Relaxed structures from a DFT study of Al substituting for Si at the coincidence interface of Pnma NiSi(010) with two sheets of graphene

They can include metastable forms and reference structures, such as a clean host or a free molecule. Learned potentials proposed many of the starting structures, and made any amorphous part.

A slab (AlC84Ni65Si64), relaxed in r2SCAN+rVV10 with the first 58 atoms held:
214
Lattice="5.0979 5.5565 0 -10.1958 11.1131 0 0 0 31.92" pbc="T T F"
C -0.594 2.065 9.863
C 0.781 2.507 9.867
C -1.647 3.036 9.866
C 1.106 3.917 9.866
C -1.322 4.446 9.875
C 2.48 4.359 9.868
C 0.053 4.889 9.871
C -3.749 4.976 9.891
C -2.375 5.417 9.891
C 2.805 5.77 9.868
C -4.802 5.947 9.9
C 4.179 6.213 9.862
C 0.378 6.3 9.873
C 1.752 6.742 9.866
C -2.049 6.828 9.9
C -0.675 7.27 9.892
C -4.477 7.357 9.908
C -3.103 7.799 9.903
C -6.905 7.886 9.902
C 2.077 8.152 9.867
C -5.531 8.328 9.909
C -0.35 8.68 9.893
C -7.959 8.858 9.888
C 1.024 9.122 9.882
C -2.778 9.209 9.908
C -5.206 9.739 9.904
C -1.403 9.651 9.904
C -3.831 10.181 9.909
C -7.634 10.268 9.876
C -6.26 10.71 9.884
C -1.078 11.061 9.904
C -8.687 11.239 9.863
C -3.506 11.59 9.909
C -2.132 12.033 9.91
C -5.935 12.12 9.878
C -8.362 12.648 9.864
C -4.56 12.562 9.895
C -6.988 13.09 9.866
C -4.235 13.972 9.882
C -6.663 14.5 9.867
C -5.289 14.943 9.87
C -4.963 16.354 9.863
Si -2.741 3.088 13.341
Si 2.358 3.109 13.333
Si -0.199 5.089 13.341
Si -2.754 8.647 13.346
Si -7.851 8.66 13.332
Si -5.306 10.656 13.338
Si -0.206 10.655 13.345
Si -5.287 16.213 13.329
Ni 0.627 1.664 13.402
Ni -1.927 6.532 13.411
Ni 3.173 6.527 13.409
Ni -4.482 7.213 13.417
Ni 0.625 7.204 13.419
Ni -7.029 12.102 13.413
Ni -1.935 12.096 13.412
Ni -4.481 12.772 13.406
C 0.383 1.054 6.504
C -0.67 2.027 6.504
C 2.082 2.906 6.504
C -0.345 3.435 6.505
C 1.029 3.879 6.505
C -2.773 3.965 6.512
C -1.399 4.408 6.51
C 3.782 4.758 6.505
C -3.826 4.938 6.518
C 1.354 5.287 6.506
C 2.728 5.731 6.505
C -1.073 5.817 6.512
C -3.501 6.346 6.52
C 0.3 6.261 6.51
C -2.127 6.79 6.518
C -5.929 6.875 6.523
C 3.053 7.14 6.505
C -4.555 7.319 6.523
C 0.626 7.669 6.512
C -6.982 7.848 6.521
C 2 8.113 6.509
C -1.802 8.198 6.52
C -0.428 8.642 6.518
C -4.229 8.727 6.523
C -2.855 9.171 6.523
C -6.657 9.256 6.518
C -5.283 9.7 6.521
C -0.102 10.05 6.52
C -7.71 10.229 6.513
C -2.53 10.579 6.523
C -1.156 11.023 6.523
C -4.958 11.109 6.518
C -7.385 11.638 6.51
C -3.584 11.552 6.521
C -6.011 12.082 6.513
C -8.439 12.611 6.506
C -3.258 12.961 6.518
C -5.686 13.49 6.51
C -4.312 13.934 6.513
C -6.74 14.463 6.506
C -3.987 15.342 6.51
C -5.04 16.315 6.506
Si -0.929 2.233 14.946
Si -3.487 5.945 14.946
Si -6.044 7.804 14.946
Si -0.937 7.797 14.944
Si -3.491 11.515 14.948
Si -6.034 13.36 14.949
Ni 0.73 3.764 14.956
Ni -1.823 4.419 14.96
Ni 3.283 4.428 14.96
Si 1.618 5.945 14.951
Ni -4.38 9.329 14.954
Ni 0.727 9.319 14.955
Ni -6.928 9.988 14.957
Ni -1.831 9.982 14.955
Si -8.586 11.521 14.952
Ni -4.371 14.889 14.956
Ni 0.647 1.665 16.648
Si -2.77 3.156 16.608
Si 2.328 3.176 16.616
Si -0.219 5.016 16.614
Ni -1.903 6.525 16.631
Ni 3.2 6.529 16.645
Ni -4.462 7.214 16.637
Ni 0.645 7.207 16.638
Si -7.876 8.735 16.615
Si -2.778 8.715 16.602
Si -5.33 10.591 16.607
Si -0.232 10.58 16.603
Ni -7.002 12.1 16.648
Ni -1.909 12.095 16.638
Ni -4.457 12.782 16.644
Si -5.313 16.143 16.618
Si -0.946 2.247 18.299
Ni 0.737 3.755 18.301
Ni -1.82 4.425 18.28
Ni 3.288 4.44 18.297
Si -3.51 5.922 18.27
Si 1.6 5.937 18.293
Si -6.065 7.82 18.285
Si -0.963 7.8 18.28
Ni -4.373 9.32 18.274
Ni 0.726 9.303 18.274
Ni -6.919 10.004 18.293
Ni -1.828 9.987 18.274
Si -8.599 11.514 18.308
Si -3.506 11.502 18.286
Si -6.052 13.377 18.298
Ni -4.363 14.887 18.3
Si -2.775 3.156 19.943
Si -0.234 5.022 19.949
Ni -1.926 6.518 19.928
Ni -4.465 7.202 19.917
Ni 0.633 7.207 19.936
Si -2.791 8.702 19.921
Si -0.237 10.572 19.933
Ni -1.913 12.1 19.936
Ni -4.453 12.784 19.94
Ni 0.648 1.663 19.978
Si 2.342 3.178 19.972
Ni 3.198 6.536 19.958
Si -7.869 8.745 19.969
Si -5.314 10.595 19.95
Ni -6.996 12.11 19.964
Si -5.316 16.147 19.976
Ni 0.731 3.75 21.595
Ni -1.846 4.427 21.599
Ni 3.275 4.456 21.649
Si -3.546 5.93 21.619
Si 1.609 5.966 21.617
Si -6.015 7.841 21.573
Si -0.994 7.785 21.601
Ni -4.358 9.326 21.614
Ni 0.712 9.283 21.585
Ni -6.891 10.02 21.628
Ni -1.864 9.971 21.556
Si -3.512 11.534 21.639
Si -6.021 13.363 21.649
Ni -4.365 14.895 21.63
Si -0.971 2.247 21.658
Si -8.58 11.523 21.663
Ni -1.88 12.151 23.128
Si -0.217 5.043 23.223
Ni -1.96 6.504 23.239
Ni 0.61 7.231 23.219
Si -0.378 10.486 23.192
Ni 0.643 1.646 23.327
Si 2.315 3.158 23.298
Ni -4.471 7.148 23.338
Si -7.852 8.705 23.28
Si -2.784 8.675 23.268
Si -5.246 10.6 23.318
Ni -6.973 12.118 23.308
Ni -4.441 12.793 23.298
Si -5.343 16.17 23.323
Si -2.828 3.252 23.365
Ni 3.157 6.615 23.357
Ni 0.76 3.781 24.796
Ni 3.228 4.531 24.797
Ni 0.47 9.203 24.795
Ni -6.875 9.954 24.829
Ni -4.305 14.885 24.819
Si -0.982 2.411 24.908
Ni -1.698 4.598 24.882
Si -3.574 5.721 24.924
Ni -4.229 9.348 24.911
Si -8.566 11.421 24.925
Si 1.452 5.926 24.994
Si -6.052 7.92 24.978
Si -6.134 13.615 24.988
Si -0.742 7.048 25.178
Al -3.088 11.623 25.229
Ni -0.704 11.317 25.278
Ni -5.353 11.653 25.346
Si -1.821 9.311 25.424

A slab (AlC84Ni65Si64), relaxed in r2SCAN+rVV10 with the first 58 atoms held:
214
Lattice="5.0979 5.5565 0 -10.1958 11.1131 0 0 0 31.92" pbc="T T F"
C -0.594 2.065 9.863
C 0.781 2.507 9.867
C -1.647 3.036 9.866
C 1.106 3.917 9.866
C -1.322 4.446 9.875
C 2.48 4.359 9.868
C 0.053 4.889 9.871
C -3.749 4.976 9.891
C -2.375 5.417 9.891
C 2.805 5.77 9.868
C -4.802 5.947 9.9
C 4.179 6.213 9.862
C 0.378 6.3 9.873
C 1.752 6.742 9.866
C -2.049 6.828 9.9
C -0.675 7.27 9.892
C -4.477 7.357 9.908
C -3.103 7.799 9.903
C -6.905 7.886 9.902
C 2.077 8.152 9.867
C -5.531 8.328 9.909
C -0.35 8.68 9.893
C -7.959 8.858 9.888
C 1.024 9.122 9.882
C -2.778 9.209 9.908
C -5.206 9.739 9.904
C -1.403 9.651 9.904
C -3.831 10.181 9.909
C -7.634 10.268 9.876
C -6.26 10.71 9.884
C -1.078 11.061 9.904
C -8.687 11.239 9.863
C -3.506 11.59 9.909
C -2.132 12.033 9.91
C -5.935 12.12 9.878
C -8.362 12.648 9.864
C -4.56 12.562 9.895
C -6.988 13.09 9.866
C -4.235 13.972 9.882
C -6.663 14.5 9.867
C -5.289 14.943 9.87
C -4.963 16.354 9.863
Si -2.741 3.088 13.341
Si 2.358 3.109 13.333
Si -0.199 5.089 13.341
Si -2.754 8.647 13.346
Si -7.851 8.66 13.332
Si -5.306 10.656 13.338
Si -0.206 10.655 13.345
Si -5.287 16.213 13.329
Ni 0.627 1.664 13.402
Ni -1.927 6.532 13.411
Ni 3.173 6.527 13.409
Ni -4.482 7.213 13.417
Ni 0.625 7.204 13.419
Ni -7.029 12.102 13.413
Ni -1.935 12.096 13.412
Ni -4.481 12.772 13.406
C 0.495 1.131 6.505
C -0.558 2.104 6.505
C 2.195 2.984 6.505
C -0.233 3.513 6.506
C -2.66 4.042 6.512
C 1.141 3.957 6.505
C -1.286 4.486 6.51
C 3.894 4.836 6.505
C -3.714 5.015 6.518
C 1.466 5.365 6.506
C 2.841 5.809 6.505
C -0.961 5.894 6.513
C 0.413 6.338 6.51
C -3.389 6.423 6.52
C -2.015 6.867 6.518
C -5.816 6.953 6.523
C 3.166 7.217 6.505
C -4.442 7.396 6.523
C 0.738 7.746 6.512
C -6.87 7.926 6.521
C 2.112 8.19 6.51
C -1.689 8.276 6.52
C -0.315 8.719 6.518
C -4.117 8.805 6.523
C -2.743 9.249 6.523
C -6.544 9.334 6.519
C -5.17 9.778 6.521
C -8.972 9.863 6.51
C 0.01 10.128 6.52
C -7.598 10.307 6.513
C -2.418 10.657 6.523
C -1.044 11.101 6.523
C -4.845 11.186 6.519
C -3.471 11.63 6.521
C -7.273 11.715 6.51
C -5.899 12.159 6.513
C -8.326 12.688 6.506
C -3.146 13.038 6.519
C -5.574 13.568 6.51
C -4.199 14.011 6.513
C -6.627 14.541 6.506
C -4.928 16.393 6.506
Si -0.93 2.233 14.947
Si -3.485 5.945 14.946
Si -6.043 7.804 14.945
Si -0.935 7.795 14.946
Si -3.49 11.514 14.947
Si -6.035 13.361 14.948
Ni 0.73 3.764 14.956
Ni -1.823 4.418 14.961
Ni 3.282 4.429 14.959
Si 1.617 5.946 14.953
Ni -4.379 9.328 14.952
Ni 0.728 9.319 14.954
Ni -6.928 9.989 14.956
Ni -1.829 9.982 14.956
Si -8.587 11.521 14.951
Ni -4.372 14.889 14.954
Ni 0.646 1.666 16.648
Si -2.768 3.156 16.611
Si 2.327 3.177 16.617
Si -0.219 5.014 16.616
Ni -1.902 6.524 16.634
Ni 3.2 6.53 16.646
Ni -4.459 7.213 16.636
Ni 0.647 7.207 16.641
Si -7.878 8.734 16.611
Si -2.777 8.713 16.601
Si -5.33 10.591 16.604
Si -0.227 10.58 16.602
Ni -7.004 12.101 16.645
Ni -1.906 12.094 16.637
Ni -4.459 12.782 16.639
Si -5.315 16.143 16.617
Si -0.948 2.246 18.304
Ni 0.736 3.754 18.304
Ni -1.819 4.424 18.285
Ni 3.288 4.44 18.299
Si -3.509 5.923 18.276
Si 1.601 5.936 18.295
Si -6.059 7.823 18.279
Si -0.958 7.799 18.283
Ni -4.37 9.32 18.272
Ni 0.73 9.303 18.276
Ni -6.922 10.006 18.284
Ni -1.824 9.985 18.267
Si -8.602 11.517 18.308
Si -3.508 11.5 18.277
Si -6.055 13.378 18.294
Ni -4.366 14.888 18.298
Ni -1.921 6.517 19.933
Ni -4.465 7.201 19.924
Ni 0.64 7.206 19.938
Si -2.783 8.702 19.919
Si -5.319 10.602 19.935
Si -0.234 10.567 19.938
Ni -1.913 12.096 19.911
Ni -4.455 12.787 19.934
Ni 0.646 1.663 19.982
Si -2.774 3.16 19.955
Si 2.341 3.178 19.975
Si -0.233 5.019 19.958
Ni 3.199 6.535 19.965
Si -7.873 8.743 19.955
Ni -7 12.113 19.964
Si -5.316 16.147 19.979
Ni 0.734 3.745 21.599
Ni -1.844 4.416 21.619
Si -3.544 5.918 21.62
Si 1.614 5.973 21.631
Si -6.051 7.839 21.557
Si -0.973 7.792 21.591
Ni -4.368 9.326 21.579
Ni 0.721 9.286 21.608
Ni -6.903 10.025 21.608
Ni -1.848 9.974 21.56
Si -3.502 11.523 21.616
Ni -4.362 14.896 21.633
Si -0.975 2.245 21.673
Ni 3.276 4.454 21.652
Si -8.582 11.53 21.668
Si -6.012 13.36 21.655
Si -0.202 5.042 23.224
Ni -1.947 6.5 23.183
Ni -4.516 7.194 23.235
Ni 0.612 7.232 23.24
Si -2.784 8.644 23.224
Si -0.354 10.534 23.208
Ni -1.912 12.15 23.16
Ni 0.651 1.645 23.344
Si 2.324 3.154 23.303
Si -7.83 8.723 23.282
Si -5.269 10.574 23.276
Ni -6.955 12.11 23.323
Ni -4.411 12.785 23.285
Si -5.343 16.173 23.325
Si -2.862 3.292 23.437
Ni 3.158 6.624 23.377
Ni 0.782 3.784 24.808
Ni 3.242 4.517 24.804
Ni 0.374 9.192 24.815
Ni -6.842 9.936 24.849
Ni -4.293 14.885 24.809
Si -0.98 2.444 24.898
Ni -1.662 4.625 24.889
Ni -4.203 9.329 24.864
Si -8.548 11.408 24.933
Si 1.468 5.928 25
Si -5.99 7.884 25.021
Si -3.119 11.438 25.05
Si -6.114 13.597 24.976
Al -3.609 5.893 25.058
Si -0.796 6.969 25.175
Ni -0.9 11.259 25.307
Ni -5.252 11.64 25.32
Si -1.886 9.202 25.468

A slab (C84Ni65Si65), relaxed in r2SCAN+rVV10 with the first 58 atoms held:
214
Lattice="5.0979 5.5565 0 -10.1958 11.1131 0 0 0 31.92" pbc="T T F"
C -0.594 2.065 9.863
C 0.781 2.507 9.867
C -1.647 3.036 9.866
C 1.106 3.917 9.866
C -1.322 4.446 9.875
C 2.48 4.359 9.868
C 0.053 4.889 9.871
C -3.749 4.976 9.891
C -2.375 5.417 9.891
C 2.805 5.77 9.868
C -4.802 5.947 9.9
C 4.179 6.213 9.862
C 0.378 6.3 9.873
C 1.752 6.742 9.866
C -2.049 6.828 9.9
C -0.675 7.27 9.892
C -4.477 7.357 9.908
C -3.103 7.799 9.903
C -6.905 7.886 9.902
C 2.077 8.152 9.867
C -5.531 8.328 9.909
C -0.35 8.68 9.893
C -7.959 8.858 9.888
C 1.024 9.122 9.882
C -2.778 9.209 9.908
C -5.206 9.739 9.904
C -1.403 9.651 9.904
C -3.831 10.181 9.909
C -7.634 10.268 9.876
C -6.26 10.71 9.884
C -1.078 11.061 9.904
C -8.687 11.239 9.863
C -3.506 11.59 9.909
C -2.132 12.033 9.91
C -5.935 12.12 9.878
C -8.362 12.648 9.864
C -4.56 12.562 9.895
C -6.988 13.09 9.866
C -4.235 13.972 9.882
C -6.663 14.5 9.867
C -5.289 14.943 9.87
C -4.963 16.354 9.863
Si -2.741 3.088 13.341
Si 2.358 3.109 13.333
Si -0.199 5.089 13.341
Si -2.754 8.647 13.346
Si -7.851 8.66 13.332
Si -5.306 10.656 13.338
Si -0.206 10.655 13.345
Si -5.287 16.213 13.329
Ni 0.627 1.664 13.402
Ni -1.927 6.532 13.411
Ni 3.173 6.527 13.409
Ni -4.482 7.213 13.417
Ni 0.625 7.204 13.419
Ni -7.029 12.102 13.413
Ni -1.935 12.096 13.412
Ni -4.481 12.772 13.406
C 0.329 1.031 6.503
C -0.725 2.004 6.503
C 2.028 2.883 6.503
C -0.4 3.413 6.504
C -2.827 3.942 6.511
C 0.975 3.856 6.504
C -1.453 4.386 6.509
C 3.727 4.736 6.503
C -3.881 4.915 6.517
C 1.3 5.265 6.505
C 2.674 5.709 6.504
C -1.128 5.794 6.511
C 0.246 6.238 6.509
C -3.555 6.323 6.519
C -2.181 6.767 6.517
C -5.983 6.852 6.521
C 2.999 7.117 6.504
C -4.609 7.296 6.522
C 0.572 7.646 6.511
C -7.037 7.825 6.519
C 1.946 8.09 6.508
C -1.856 8.175 6.519
C -0.482 8.619 6.517
C -4.284 8.704 6.522
C -2.91 9.148 6.522
C -6.711 9.234 6.517
C -5.337 9.678 6.519
C -0.157 10.027 6.519
C -7.765 10.207 6.511
C -2.584 10.557 6.522
C -1.21 11.001 6.522
C -5.012 11.086 6.517
C -3.638 11.53 6.52
C -7.439 11.615 6.508
C -6.065 12.059 6.512
C -8.493 12.588 6.505
C -3.313 12.938 6.517
C -5.74 13.467 6.509
C -4.366 13.911 6.512
C -6.794 14.44 6.505
C -4.041 15.319 6.509
C -5.094 16.293 6.505
Si -0.929 2.232 14.947
Si -3.486 5.944 14.945
Si -6.044 7.806 14.944
Si -0.936 7.796 14.945
Si -3.491 11.514 14.947
Si -6.035 13.361 14.949
Ni 0.73 3.763 14.956
Ni -1.822 4.418 14.961
Ni 3.283 4.428 14.961
Si 1.618 5.945 14.951
Ni -4.38 9.329 14.954
Ni 0.728 9.318 14.954
Ni -6.929 9.99 14.956
Ni -1.83 9.982 14.956
Si -8.587 11.522 14.952
Ni -4.372 14.89 14.956
Ni 0.647 1.666 16.65
Si -2.769 3.155 16.609
Si 2.327 3.178 16.619
Si -0.218 5.013 16.616
Ni -1.902 6.523 16.632
Ni 3.2 6.529 16.646
Ni -4.461 7.213 16.634
Ni 0.646 7.206 16.639
Si -7.878 8.737 16.613
Si -2.778 8.713 16.599
Si -5.331 10.593 16.605
Si -0.229 10.579 16.602
Ni -7.003 12.102 16.648
Ni -1.907 12.096 16.635
Ni -4.458 12.783 16.641
Si -5.314 16.142 16.62
Si -0.947 2.244 18.304
Ni 0.736 3.753 18.305
Ni -1.82 4.422 18.282
Ni 3.288 4.441 18.302
Si -3.511 5.921 18.27
Si 1.599 5.936 18.295
Si -6.062 7.825 18.278
Si -0.961 7.799 18.279
Ni -4.371 9.322 18.271
Ni 0.728 9.302 18.276
Ni -6.919 10.007 18.29
Ni -1.827 9.986 18.268
Si -8.6 11.517 18.311
Si -3.507 11.503 18.28
Si -6.053 13.379 18.297
Ni -4.364 14.889 18.302
Si -2.776 3.155 19.947
Ni -1.926 6.514 19.924
Ni -4.468 7.202 19.919
Ni 0.633 7.204 19.938
Si -2.788 8.698 19.915
Si -5.313 10.601 19.942
Si -0.238 10.572 19.93
Ni -1.911 12.101 19.918
Ni -4.452 12.789 19.937
Ni 0.648 1.664 19.984
Si 2.341 3.18 19.98
Si -0.235 5.018 19.955
Ni 3.196 6.535 19.966
Si -7.865 8.743 19.964
Ni -6.995 12.114 19.968
Si -5.316 16.147 19.982
Ni -1.859 9.97 21.549
Ni 0.728 3.749 21.605
Ni -1.85 4.424 21.608
Si -3.546 5.929 21.615
Si 1.604 5.965 21.627
Si -6.026 7.831 21.577
Si -0.994 7.774 21.6
Ni -4.361 9.326 21.598
Ni 0.708 9.282 21.585
Ni -6.892 10.025 21.616
Si -3.496 11.536 21.623
Ni -4.359 14.898 21.633
Si -0.974 2.245 21.666
Ni 3.274 4.455 21.659
Si -8.575 11.529 21.669
Si -6.012 13.364 21.659
Si -0.227 5.04 23.235
Ni -1.975 6.5 23.245
Ni 0.599 7.229 23.229
Si -2.779 8.665 23.24
Si -0.381 10.498 23.186
Ni -1.9 12.158 23.175
Ni 0.645 1.647 23.334
Si 2.316 3.157 23.31
Ni -4.481 7.15 23.329
Si -7.826 8.738 23.29
Si -5.261 10.594 23.283
Ni -6.954 12.12 23.335
Ni -4.406 12.8 23.282
Si -5.342 16.171 23.326
Si -2.843 3.253 23.375
Ni 3.155 6.614 23.367
Ni 0.754 3.78 24.804
Ni 3.236 4.52 24.806
Ni 0.436 9.205 24.794
Ni -4.295 14.888 24.818
Si -0.994 2.422 24.91
Ni -1.725 4.61 24.893
Si -3.628 5.714 24.936
Ni -4.19 9.378 24.876
Ni -6.848 9.982 24.856
Si -8.574 11.423 24.935
Si 1.466 5.921 24.995
Si -6.008 7.94 25.008
Si -6.118 13.6 24.983
Si -3.06 11.466 25.1
Si -0.736 6.993 25.202
Ni -0.794 11.304 25.295
Ni -5.204 11.666 25.323
Si -1.828 9.234 25.43
